Calculations on Zr6Tl2H (space group Fm-3m) with r2SCAN yield a formation energy of -0.2 eV per atom.

Calculations on AgCrSe2 (space group No. 164) with r2SCAN yield a formation energy of -0.6 eV per atom.

Calculations on Ni4As3Se5 (space group No. 146) with r2SCAN yield a formation energy of -0.3 eV per atom.

With r2SCAN, we obtain for Ba2HgB2S6 (space group C2/m) a formation energy of -1.2 eV per atom.

Calculations on Sr4CoHfO8 (space group No. 65) with r2SCAN+U yield a formation energy of -2.9 eV per atom.

Calculations on V2Ni3Ga (space group No. 65) with r2SCAN yield a formation energy of -0.2 eV per atom.

Calculations on BaEuAg2Se2F2 (space group P4mm) with r2SCAN yield a formation energy of -2.2 eV per atom.

Calculations on NaAg5Cl8 (space group No. 82) with r2SCAN+rVV10 yield a formation energy of -0.8 eV per atom.

Calculations on Fe6Co (space group No. 12) with r2SCAN yield a formation energy of -0.1 eV per atom.

Measurements on ScCl3(H2O)6 (phase not stated) find a formation enthalpy of -671.6 kcal/mol (298 K). Calculations on ScCl3·6H2O (space group No. 14) with r2SCAN+rVV10 yield a formation energy of -1.4 eV per atom.

Calculations on V4Ru5Ge (space group P4/mmm) with r2SCAN yield a formation energy of -0.3 eV per atom.

With r2SCAN+rVV10, we obtain for IrNb4Se10 (space group P-1) a formation energy of -0.8 eV per atom.

Calculations on CsAcMnS4 (space group No. 11) with r2SCAN+rVV10 yield a formation energy of -1.6 eV per atom.

With r2SCAN, we obtain for Y2Cu2Si3 (space group No. 63) a formation energy of -0.7 eV per atom.

Calculations on Pd5ZnAl2 (space group No. 139) with r2SCAN yield a formation energy of -0.7 eV per atom.

Calculations on Ag2In4Sn (space group No. 8) with r2SCAN yield a formation energy of 0.1 eV per atom.